First-principles data

Compound  Space group  System  Theory  Remark  Result
reaction of adsorbed Mo(NH3)F6 to form adsorbed Mo(NH2)(HF)F5 at the molybdenum/nitrogen-terminated (001) face of beta-phase Mo2N  -  -  r2SCAN+rVV10//rev-vdW-DF2  the same calculation in rev-vdW-DF2 missed its lab check; may include the slab's own magnetism; the program warned about an electronic state; only an estimate, as no saddle converged  forward activation barrier from the adsorbed reactant 1.74 eV
polar o-ZrO2 co-doped on the cation sublattice with Ga (3.12%) and Ta (3.12%)  -  0 GPa, Zr30GaTaO64 quasirandom supercell, single configuration, single domain, 1-axis on the long axis, 3-axis on the polarization vector as defined from cubic fluorite  DFT (PBEsol)  not checked against measurements  piezoelectric constant e33 -1.67 C/m2; piezoelectric constant e31 -1.95 C/m2; piezoelectric constant e32 -1.95 C/m2; piezoelectric constant e15 -0.31 C/m2; piezoelectric constant e24 0.83 C/m2
NH3* + Br* -> NH2* + HBr* on Mo (111)  -  -  rev-vdW-DF2  this method missed its lab check  E_a relative to separately adsorbed reactants 2.00 eV
amorphous SiO2 with a surface OH concentration of 4.1 × 10¹⁴ cm⁻²  -  etch step (*O)3SiCl + Cl2(g) → (*O)2SiCl2 + *OCl (Cl2 breaking the Si-O back bond), Si center with bond distances of 1.61, 1.63 and 1.64 Å to O and 2.01 Å to Cl before reaction, 1.64 Å bond cleaved, 1.45 nm² simulation cell  HSE06-D3(BJ)//r2SCAN+rVV10  r2SCAN+rVV10 missed its lab check on barriers; a lower path may exist; one patch of a glass that a learned potential made; one site of one small amorphous model; the surface is metastable, as it has a lower form  E(TS) − E(adsorbed reactants) 3.19 eV; transition-state energy relative to the separated reactants 2.70 eV; reverse barrier 2.38 eV; overall reaction barrier, taken as the greatest climb from any state to one after it 3.19 eV
Ni2Ta9S6  P-62m  r²SCAN geometry  r2SCAN + Boltzmann transport with a constant mean free path  not checked against measurements  transverse orbital magnetoresistance Δρ/ρ at Bλ = 100 T nm (averaged over three axes) 3.1 %; transverse orbital magnetoresistance Δρ/ρ at Bλ = 1000 T nm (averaged over three axes) 66 %; longitudinal Lorentz-force magnetoresistance Δρ/ρ_0 (three-axis mean, B × mean free path = 100 T nm) 1.2 %; longitudinal Lorentz-force magnetoresistance Δρ/ρ_0 (three-axis mean, B × mean free path = 1000 T nm) 16 %
α-Al2O3  R-3c  F on O's site, charge -1, atom: Al with 4 O at 1.86 to 2.42 Å and 1 F at 1.91 Å, 1.5 Å from the defect  DFT (r2SCAN)  -  ground-state Bader charge of Al 1.84 e; change in Al Bader charge relative to the perfect crystal -0.67 e
reaction H2* → 2 H* on Si-terminated C49-TiSi2(021) (axes a < c < b)  -  -  optB88-vdW//rev-vdW-DF2  not checked against measurements  energy of reaction with all species adsorbed separately -0.72 eV
wurtzite AlN  P63mc  B_Al defect, overall spin moment 1 μB when the defect charge is +1, 0 μB when it is 0  DD-r2SCAN  such values missed their lab check  effective vibrational energy ħΩ of the charge +1 state along the +1/0 configuration coordinate 51 meV; relaxation energy in charge state 0, from the equilibrium geometry of charge state +1 1.45 eV; Huang–Rhys factor S for relaxation in charge state 0 from the geometry of charge state +1 21; effective vibrational energy ħΩ of the charge 0 state along the +1/0 configuration coordinate 67 meV; free-to-bound emission linewidth at 0 K (electron capture in charge state +1) 0.48 eV
thermal ALD-Ir on Ir(111) (precursor Ir(MeCp)(cod), first reactant NH3, second reactant H2)  -  doses: 10 Pa for 2 s then 100 Pa for 10 s then 100 Pa for 10 s, with 5 s purges, cod: 1,5-cyclooctadiene  a mean-field microkinetic model on rev-vdW-DF2 (worse than guessing on published processes)  this model missed its lab check; the model has no sink for the precursor's carbon, so any that stays limits growth; no growth of Ir, with solid C favoured; that may be false, as this functional puts deposition too far uphill; not yet steady  net growth per cycle of iridium at a deposition temperature of 300 °C 0.00 atoms/nm²
vacancy-compensated Ga-doped Pca2₁ Hf0.5Zr0.5O2, Ga on 6.25% of cation sites and vacancies on 1.56% of O sites  -  (001) film, -2% biaxial strain, Hf15Zr15Ga2O63 SQS cell, homogeneous polarization switching via the tetragonal phase  r2SCAN+rVV10  -  mean anion displacement between the two polarization states, relative to the cations 0.528 angstrom; effective charge of an anion over its travel -2.04 e
gas-phase reaction SnF4(CO) → SnF4 + CO  -  -  PBE0-D3(BJ)  -  d(Sn-C) to the leaving ligand in the reactant 2.624 angstrom; total Wiberg-Mayer bond order to the leaving ligand 0.26; relaxed force constant of the bond that breaks 20 N/m; net Bader charge on the leaving group in the reactant 0.07 e; non-ZPE-corrected dissociation energy to fragments in their unrelaxed geometries 40 kJ/mol
monoclinic ZrO2  P21/c  Cl_O–Vac_O pair, charge -2, spin 1/2, on the O site with 4 Zr at a mean 2.21 Å and the O site with 3 Zr at a mean 2.09 Å, about C1 symmetry, nucleus: Zr with 6 O at 2.06 to 2.26 Å, 3.47 Å from the atom with the most spin  hybrid DFT (HSE06)  hardly checked against measurements for such a metal; much of the isotropic part may be the PAW potential's error; the isotropic part is numerically unsure by about 3 MHz; the orbital term is left out, and may be large; the isotropic part lacks core polarization  smallest-magnitude principal value of the ⁹¹Zr hyperfine tensor -6.33 MHz; ⁹¹Zr principal hyperfine coupling constant of intermediate magnitude -13.2 MHz; A(⁹¹Zr) principal value (largest in magnitude) -23.3 MHz
pair of neutral Na and Rh atoms in vacuum  -  lowest of the calculated electronic states  scalar-relativistic r2SCAN  -  HOMO energy at 1.1 Å -4.63 eV; HOMO energy at 1.2 Å -4.67 eV; HOMO energy at 1.3 Å -4.28 eV; HOMO energy at 1.4 Å -3.89 eV; HOMO energy at 1.5 Å -3.56 eV; HOMO energy at 1.6 Å -3.21 eV
amorphous InGaZnO4 of low density (4.75 g/cm³)  -  O atom (bonded to 3 In; 3.14 Å from the defect) at an O vacancy (charge +2; the missing O was bonded to 2 In, 1 Ga and 1 Zn; nearest metals Ga at 2.1 Å, In at 2.2 Å, In at 2.7 Å, Zn at 2.9 Å and Ga at 3.1 Å)  HSE06 on r2SCAN geometries  such values missed their lab check; a learned potential made the glass; includes a lasting rearrangement of the glass  NQCC C_Q for ¹⁷O 5.86 MHz
dimerized Si(100)-(2×1) slab with one Si–OH and one Si–H bond per dimer (all Si–OH on the same side of the row)  -  band of the N-C stretch of CH3 bonded to N (mixed with the C-C stretch of CH3 bonded to C; the lower in wavenumber of 2 such; 3 modes per cell) at the reacting site after the step O-H* + Hf(NEtMe)4 → O-Hf(NEtMe)3* + HNEtMe, supercell cross-section 1.2 nm²  r2SCAN+rVV10  not checked against measurements; this method's intensities are noisy on Si and Ge, and weak ones by twofold or more; the product may have lower forms  out-of-plane IR intensity per cell 11 km/mol
first intermediate (IM1) of the aqueous InCl2(H2O)-SbH2 + HCl reaction (In–Sb cleavage, InSb cluster model)  -  3 further explicit waters, etchant at 1 mol/L, its parts already together, a path on which the metal first binds the new group; at this point: with the bond whole and a new group other than water on the metal  B3LYP-D4/C-PCM  -  In–Sb distance to the leaving group 2.790 angstrom